DFT results

formula  symmetry  system  method  remark  result  experiment
gallium vanadate (GaVO<sub>4</sub>)  Cmcm, No. 63  -  DFT-r2SCAN  without LO-TO splitting  ω<sub>max</sub>(Γ) 963 cm⁻¹  -
Ta<sub>4</sub>Ti  R-3m, No. 166  -1.2% equibiaxial strain in (0001)  DFT-HSE06  -  average volume per atom 18 Å³/atom  -
cubic TiS2  Fd-3m  -1.5% biaxial strain in the (110) plane  DFT (LDA)  -  computed electronic band gap 0.0 eV  unstrained TiS2 (C6 (CdI2 type), P-3m1): optical gap 0.7 eV (298 K, near-stoichiometric, slightly Ti-rich)
Li2CuAs  P63/mmc  -  DFT-r2SCAN  -  lattice parameter a 4.152 angstrom; lattice constant c 7.926 angstrom; mass density 4.275 g cm⁻³; average distance from each atom to its closest neighbor 2.498 angstrom  -